Q: What does DFT (PBEsol) give for the band of the rock of CH3 bonded to Si (mixed with the antisymmetric Si-C stretch of CH3 bonded to Si; Si-C stretch of CH3 bonded to Si; the 3rd highest in wavenumber of 3 such; 2 modes per cell) at the reacting site after the step O-H* + SiMe3(NMe2) → O-SiMe3* + HNMe2 on 4H-SiC(0001), with one OH on each top Si atom (1.0 nm² cell) (remark: an idealized termination; the product may have lower forms)?
A: The intensity-weighted mean harmonic frequency is 646 1/cm.

Q: What does r²SCAN on r²SCAN+rVV10 geometries give for a surface W atom (bonded to 10 W, and to C and Al of the adsorbate; 0.1 Å above the adsorbate-free surface's top heavy atom) beside the adsorbed product of the step AlMe* → Al* + Me* (earlier: AlMe3 monomer dissociates at its bond to Me, then the fragment gives Me to the face) on bare W(110) (coverage 0.88 per nm²) (remark: the product may have lower forms)?
A: The ground-state QTAIM charge of W is 0.13 e and the W Bader charge (core-hole state, incl. hole charge) is -0.47 e.

Q: What does HSE06 on r²SCAN geometries give for an O atom (bonded to 3 Ga; 3.04 Å from the defect) at an O vacancy with one H 2.1 Å away (charge -1; as H on metal; the missing O was bonded to 3 Ga; the metals nearest to the vacant site are Ga at 1.4 Å, Ga at 1.6 Å, Ga at 2.2 Å, Ga at 3.2 Å and Ga at 3.6 Å) in amorphous-phase Ga2O3 (remark: such values missed their lab check; a learned potential made the glass; metals trap two of the electrons)?
A: The ¹⁷O QCC (C_Q) is 4.95 MHz.

Task: estimate the hybrid DFT (HSE06) result for Ir on Al's site in Al4Sb3As (space group P-43m) (an ordered alloy) (remark: a lower state may be missing).
Answer: zero-phonon transition energy for electron capture by the q = +1 defect 1.06 eV, relaxation energy for electron capture in charge state +1 0.12 eV, avg. phonon energy (e⁻ capture at q = +1) 25 meV, lower bound on the HR factor for electron capture at charge +1 4.9, classical barrier height E_b for radiationless electron capture at defect charge +1 1.76 eV and emission maximum assuming radiative electron capture by a center of charge +1 0.94 eV

Task: estimate the transition-state theory on RPBE//r²SCAN+rVV10 result for the ligand transfer F* + HBr → Br* + HF, which hands Br to a top La atom (originally bonded to 9 F) on (0001)-oriented LaF3 surface (simulation cell with a 1.33 nm² cross-section parallel to the surface) (remark: r2SCAN+rVV10 missed its lab check on barriers; a lower path may exist).
Answer: log10 r (r in s⁻¹ per free site) from the gas phase at 1 Torr, 250 °C -0.4 and log10 r (r in s⁻¹ per free site) from the gas phase at 1 Torr, 350 °C 0.0

Task: estimate the rev-vdW-DF2 result for Ni(iPr-amd)2 adsorbed on Al/Ni-terminated NiAl(110) precovered with 3.0 C2H5 per nm² (1.64 nm² cell, iPr-amd: N,N'-diisopropylacetamidinate) (remark: this method missed its lab check on clean surfaces).
Answer: surface binding energy of the adsorbate, E_b (negative if bound) -1.36 eV and weakening of adsorption relative to the clean surface (positive if weaker) 0.71 eV

Q: What does PBE0-D3(BJ)//ωB97X-D3(BJ) give for the gas-phase ion-pair formation e⁻ + SiCl2(NMe2)2 → SiCl2(NMe2)⁻ + NMe2⁺ (rearranged) + e⁻ (remark: not checked against measurements)?
A: The 0 K thermochemical threshold energy is 7.70 eV.

Q: What does DFT (r2SCAN) give for nitrogen on the oxygen site near the interface of a-Al2O3 on a-InGaZn4O7 (distance to interface 1 = 0.0 Å, in a-Al2O3, nearest neighbors 2 × Al, 2 × Zn) (remark: one site in one model; includes a wider rearrangement of the stack; not converged with the cell's size; the same calculation in HSE06 missed its lab check)?
A: The effective Hubbard correlation energy U of the defect at charge +1 is 0.06 eV.

Task: estimate the rev-vdW-DF2 + harmonic transition-state theory result for inward transport of fluorine atoms at the (111)-oriented palladium surface (F coverage 1.7 nm⁻², inward, lowest-energy surface site → lowest-energy site at 2.15–4.3 Å depth) (remark: not checked against measurements; the saddle leads to a state with a displaced host atom).
Answer: decimal logarithm of the rate constant k in reciprocal seconds at 200 °C -28.4, decimal logarithm of the rate constant k in reciprocal seconds at 300 °C -21.4 and decimal logarithm of the rate constant k in reciprocal seconds at 400 °C -16.4

Q: What does r²SCAN+rVV10 give for the band of the antisymmetric Mo-C stretch of C bonded to Co, three Mo and O (the higher in wavenumber of 2 such; one mode per cell) at the reacting site after the step CoCp(CO)2 → Co(C5H5)(CO)* + CO* on clean Mo(110) surface (cell covering 1.1 square nanometres) (remark: not checked against measurements; the product may have lower forms)?
A: The per-cell infrared absorption intensity for light polarized normal to the surface is 0.4 km/mol.

Q: What does r²SCAN on r²SCAN+rVV10 geometries give for a C atom (in a molecule with no bond to the surface; bonded to 3 H and O; one of 3 alike) of intact adsorbed SiPh(OMe)3 on β-Si3N4(0001) termination carrying 6.0 NH2 + 6.0 NH per nm² (coverage = 0.67/nm2)?
A: The ground-state QTAIM charge of C is 0.49 e, the C Bader charge (core-hole state, incl. hole charge) is -0.57 e, the gain in QTAIM electron population of the adsorbate due to the core hole (exaggerates the charge transfer) is 0.05 and the max–min spread in initial-state C 1s chemical shifts among like atoms is 0.19 eV.

Q: What does CCSD(T)//ωB97X-D3(BJ) give for the gas-phase dissociation AsH(OiPr)2 → As(OiPr)2 + H (remark: not checked against measurements)?
A: The BDE(0 K) is 2.93 eV.

Q: What does rev-vdW-DF2//r²SCAN+rVV10 give for the reaction Cd(Me2amd)* + F* → Cd vacancy + CdF(Me2amd)(g) (Me2amd = N,N'-dimethylacetamidinate) at a top Cd atom (originally bonded to 7 F) on CdF2(111) (1.50 nm² cell) (remark: not checked against measurements; a state may be metastable)?
A: The desorption energy of the etching product is 3.52 eV.

Task: estimate the DD-PBE0 on HSE06 geometries result for a magnesium–fluorine defect pair (MgTi–FO) in anatase titanium(IV) oxide (space group I41/amd) (q = 0, S = 1/2, approximately C_2v symmetry) (remark: this charge is never the stable one).
Answer: N↑ − N↓ summed over all F atoms 0.00 electrons, N↑ − N↓ summed over all Mg atoms 0.00 electrons, N↑ − N↓ summed over all O atoms 1.06 electrons and N↑ − N↓ summed over all Ti atoms -0.06 electrons

Task: estimate the r²SCAN+rVV10 result for a top Ag atom (originally bonded to 4 Cl) carrying 1 py (py = pyridine) on (100)-oriented AgCl surface (simulation cell with a 1.81 nm² cross-section parallel to the surface) (remark: the whole slab distorted, so it may not be the real surface).
Answer: Bader atomic charge of Ag 0.60 e, sum of the Bader charges of the ligands 0.12 e, outward shift of the Ag atom 0.10 Å, shortest surface bond of the Ag atom 2.52 Å and number of bonds anchoring the silver atom to the surface that remain 1

Q: What does r²SCAN with semicore states give for an O atom (bonded to 2 In and 2 Zn at 1.97 to 2.16 Å) in amorphous mixed oxide of indium, gallium and zinc in the atomic proportions 5:1:3 (non-defective cell, melt-quench realization 5) (remark: such values missed their lab check; a learned potential made the glass)?
A: The ¹⁷O QCC (C_Q) is -1.68 MHz.

Task: estimate the B3LYP-D4/C-PCM result for the third transition state in the aqueous cleavage of the Si-H bond of SiF3-H by F⁻ with NH4⁺ (3 further explicit waters, etchant at 1 mol/L, its parts already together, associative path; at this point: Si-H breaks and 3 H transfers).
Answer: Si(central)–H(leaving) bond length 1.647 Å and magnitude of the unstable-mode frequency 801 1/cm

Task: estimate the DFT (r2SCAN) result for a sodium–boron defect pair (NaMg–BMg) in magnesium monoxide (space group Fm-3m) (charge 0, atom: B with 3 O at 1.40 to 1.43 Å, 2 Mg at 2.43 to 2.44 Å and 1 Na at 2.44 Å, part of the defect).
Answer: B Bader charge q (ground state) 2.36 e

Task: estimate the DFT (r2SCAN) result for a Zn atom (bonded to 4 O; 2.66 Å from the defect) at interstitial H (charge +1; as a hydroxyl; nearest metals Ga at 2.4 Å, Zn at 2.6 Å, Zn at 2.7 Å, In at 2.7 Å and Ga at 3.0 Å) in amorphous mixed oxide of indium, gallium and zinc in the atomic proportions 2:1:3 (remark: not checked against measurements; a learned potential made the glass; without the cell's charged background, about 0.2 eV higher per unit of positive charge; with the core hole its sign may differ).
Answer: Zn 1s binding energy shift in the initial-state approximation, relative to the Zn mean in the pristine film 0.26 eV and Zn 1s binding energy shift in the initial-state approximation, relative to the same atom without the defect 0.21 eV

Task: estimate the r²SCAN + transition-state theory with a kT/h prefactor result for an In dangling bond with two P and one O back bonds near the interface between Al2O3 and In-terminated InP(001) (0.5 Å into the InP from interface 1, the upper cation-terminated (001) face of InP against Al2O3, total charge 0, reaction: In-H → bare In + H in a nearby bond) (remark: one path at one site in one model; the bonds that change differ from those named; not checked against measurements).
Answer: log10(k_f/s⁻¹) with zero-point energy correction at 125 °C -3.7, log10(k_f/s⁻¹) with zero-point energy correction at 400 °C 3.3, log10 of the backward rate constant in s⁻¹, including ZPE correction, at 125 °C 7.2 and log10 of the backward rate constant in s⁻¹, including ZPE correction, at 400 °C 9.8

Q: What does r²SCAN+rVV10 give for Cl-covered Au(100) at a coverage of 0.7 Cl atoms/nm², starting from the clean surface (simulation cell with a 1.34 nm² cross-section parallel to the surface)?
A: The mean atoms-in-molecules (AIM) charge by Bader partitioning for added Cl with Au coordination number 2 is -0.43 e and the mean Cl-Au bond distance for added Cl coordinated to 2 Au is 2.484 Å.

Q: What does rev-vdW-DF2//r²SCAN+rVV10 give for the reaction Fe* + 3 F* + 2 Hacac(g) → Fe vacancy + FeF(acac)2(g) + 2 HF(g) at a top Fe atom (originally bonded to 5 F) on 5-fold site on the FeF3(01-12) surface (simulation cell with a 1.33 nm² cross-section parallel to the surface) (remark: r2SCAN+rVV10 missed its lab check on which materials etch)?
A: The overall reaction energy per atom removed is 2.93 eV.

Task: estimate the HSE06-D3(BJ)//r²SCAN+rVV10 result for the reaction NiBr* + Cl* → NiClBr(g) at the added Ni atom (originally bonded to 4 Cl) on NiCl2(10-14) with one added NiCl2 unit (1.44 nm² cell) (remark: not checked against measurements).
Answer: desorption energy of the etching product 1.50 eV

Task: estimate the DFT (r2SCAN) result for a freestanding nanowire (growth direction [110], diameter 1.01 nm) of AlSc (space group Pm-3m) (wire stoichiometry Al10Sc10, 20 atoms in the 1D unit cell) (remark: magnetic here, unlike the bulk, perhaps spuriously).
Answer: average bond length change upon relaxation from the ideal cut -1.1 % and maximum internuclear distance across the wire 8.5 Å